Co<sub>5</sub>Cr [Cmmm] by PBEsol+DMFT -> largest lasting moment of a d shell in the paramagnet 0.407 μB, largest instantaneous moment of a d shell 2.081 μB, mass enhancement of the quasiparticles 1.675
LaRh2O6 [P-31m], +2.4% biaxial strain in the (10-10) plane, other dimensions held by PBEsol+DMFT -> largest lasting moment of a d shell in the paramagnet 0.626 μB, largest instantaneous moment of a d shell 1.516 μB, mass enhancement of the quasiparticles 1.540
Al<sub>3</sub>GaMn [Imma], +1.5% biaxial strain in (001), no Poisson relaxation by PBEsol+DMFT -> largest lasting moment of a d shell in the paramagnet 0.608 μB, largest instantaneous moment of a d shell 2.011 μB, mass enhancement of the quasiparticles 1.529
Mn<sub>3</sub>B<sub>4</sub> [Immm], +2% biaxial strain parallel to (010) by PBEsol+DMFT -> largest lasting moment of a d shell in the paramagnet 1.312 μB, largest instantaneous moment of a d shell 2.253 μB, mass enhancement of the quasiparticles 3.355
Fe2Pt [C2/m], at 9 GPa by PBEsol+DMFT -> largest lasting moment of a d shell in the paramagnet 2.356 μB, largest instantaneous moment of a d shell 2.666 μB
CuRh<sub>2</sub>Ge [Fm-3m] by PBEsol+DMFT -> largest lasting moment of a d shell in the paramagnet 0.044 μB, largest instantaneous moment of a d shell 1.164 μB, mass enhancement of the quasiparticles 1.127
Sn<sub>2</sub>AuNi<sub>3</sub> [P6<sub>3</sub>/mmc] by PBEsol+DMFT -> largest lasting moment of a d shell in the paramagnet 0.071 μB, largest instantaneous moment of a d shell 0.981 μB, mass enhancement of the quasiparticles 1.337
MoAg<sub>2</sub>MgSe<sub>4</sub> [I-4] by PBEsol+DMFT (remark: not the ground state) -> largest lasting moment of a d shell in the paramagnet 1.753 μB, largest instantaneous moment of a d shell 2.279 μB
Al<sub>4</sub>Ni<sub>3</sub>CoMn<sub>8</sub> [P-43m], uniaxial [110] strain of -0.8% by PBEsol+DMFT -> largest lasting moment of a d shell in the paramagnet 2.543 μB, largest instantaneous moment of a d shell 2.975 μB
LaCrO3 [Imma] by PBEsol+DMFT -> largest lasting moment of a d shell in the paramagnet 2.874 μB, largest instantaneous moment of a d shell 3.021 μB
ZrTiAs2Se2 [Imm2] by PBEsol+DMFT -> largest lasting moment of a d shell in the paramagnet 0.079 μB, largest instantaneous moment of a d shell 1.563 μB, mass enhancement of the quasiparticles 1.051
V<sub>2</sub>CrTe<sub>4</sub> [Cm] by PBEsol+DMFT -> largest lasting moment of a d shell in the paramagnet 3.370 μB, largest instantaneous moment of a d shell 3.608 μB
Ni2AuSn4 [R-3m] by PBEsol+DMFT -> largest lasting moment of a d shell in the paramagnet 0.036 μB, largest instantaneous moment of a d shell 0.952 μB, mass enhancement of the quasiparticles 1.111
InPd<sub>6</sub>Cr [P4/mmm], uniaxial [100] strain of +0.5% by PBEsol+DMFT -> largest lasting moment of a d shell in the paramagnet 4.104 μB, largest instantaneous moment of a d shell 4.233 μB
Fe<sub>5</sub>Ge<sub>2</sub> [Ibam], -1% biaxial strain parallel to (001) by PBEsol+DMFT -> largest lasting moment of a d shell in the paramagnet 2.059 μB, largest instantaneous moment of a d shell 2.443 μB
C6H10Cl4N4Pd [P-1] by PBEsol+DMFT -> largest lasting moment of a d shell in the paramagnet 0.000 μB, largest instantaneous moment of a d shell 0.810 μB
Al<sub>3</sub>AgMn<sub>2</sub> [P4/mmm] by PBEsol+DMFT -> largest lasting moment of a d shell in the paramagnet 2.108 μB, largest instantaneous moment of a d shell 2.659 μB
YRu4Si6 [I-42m] by PBEsol+DMFT -> largest lasting moment of a d shell in the paramagnet 0.032 μB, largest instantaneous moment of a d shell 1.418 μB, mass enhancement of the quasiparticles 1.068
Ga<sub>4</sub>MnNi<sub>3</sub>La<sub>2</sub> [P-4m2] by PBEsol+DMFT -> largest lasting moment of a d shell in the paramagnet 3.276 μB, largest instantaneous moment of a d shell 3.486 μB
CsCl-type PdMn, -3% biaxial strain parallel to (111) by PBEsol+DMFT (remark: not the ground state) -> largest lasting moment of a d shell in the paramagnet 3.882 μB, largest instantaneous moment of a d shell 3.970 μB
PdTcO<sub>4</sub> [P2<sub>1</sub>/c], +1.5% biaxial strain parallel to (001) by PBEsol+DMFT -> largest lasting moment of a d shell in the paramagnet 0.577 μB, largest instantaneous moment of a d shell 1.811 μB, mass enhancement of the quasiparticles 1.546
ReV [Pm-3m] by PBEsol+DMFT -> largest lasting moment of a d shell in the paramagnet 0.071 μB, largest instantaneous moment of a d shell 1.753 μB, mass enhancement of the quasiparticles 1.085
PtPdGe<sub>2</sub>S<sub>6</sub> [Cm] by PBEsol+DMFT -> largest lasting moment of a d shell in the paramagnet 0.000 μB, largest instantaneous moment of a d shell 0.823 μB
Al<sub>3</sub>Fe<sub>5</sub> [Cmmm], uniaxial [001] strain of -1.5% by PBEsol+DMFT -> largest lasting moment of a d shell in the paramagnet 2.048 μB, largest instantaneous moment of a d shell 2.430 μB
CaNi2Sb2O4Se2 [I4/mmm], +2.4% uniaxial strain along [110] by PBEsol+DMFT -> largest lasting moment of a d shell in the paramagnet 0.121 μB, largest instantaneous moment of a d shell 1.024 μB, mass enhancement of the quasiparticles 1.360
CoMn<sub>2</sub>Si<sub>3</sub> [Cmmm], uniaxial [100] strain of +1.5% by PBEsol+DMFT -> largest lasting moment of a d shell in the paramagnet 1.459 μB, largest instantaneous moment of a d shell 2.293 μB
TiTaSe<sub>4</sub> [P2/m] by PBEsol+DMFT -> largest lasting moment of a d shell in the paramagnet 0.159 μB, largest instantaneous moment of a d shell 1.517 μB, mass enhancement of the quasiparticles 1.083
ScNb3C2P2 [P3m1] by PBEsol+DMFT -> largest lasting moment of a d shell in the paramagnet 0.086 μB, largest instantaneous moment of a d shell 1.686 μB, mass enhancement of the quasiparticles 1.062
Nb<sub>3</sub>BaO<sub>8</sub> [C2/m] by PBEsol+DMFT -> largest lasting moment of a d shell in the paramagnet 0.599 μB, largest instantaneous moment of a d shell 1.448 μB, mass enhancement of the quasiparticles 1.746
NiNb<sub>4</sub> [Fmmm] by PBEsol+DMFT -> largest lasting moment of a d shell in the paramagnet 0.110 μB, largest instantaneous moment of a d shell 1.743 μB, mass enhancement of the quasiparticles 1.159
AlB2-type CrB2 [P6/mmm] by PBEsol+DMFT -> largest lasting moment of a d shell in the paramagnet 0.810 μB, largest instantaneous moment of a d shell 2.030 μB, mass enhancement of the quasiparticles 1.964
nickel(II) titanate [R-3] by PBEsol+DMFT -> largest lasting moment of a d shell in the paramagnet 1.853 μB, largest instantaneous moment of a d shell 1.896 μB